unsaturated bond on a Si atom bonded to three N atoms, close to the interface of Si3N4 on the polar faces of Al0.25Ga0.75N, Al0.25Ga0.75N(000-1)/a-Si3N4, N face, interface 2, distance 1.0 Å into a-Si3N4 | r2SCAN meta-GGA (remark: one site in one model; the same calculation in HSE06 missed its lab check) | thermodynamic charge transition level ε(+1/0) referenced to the Al0.25Ga0.75N valence band maximum 2.54 eV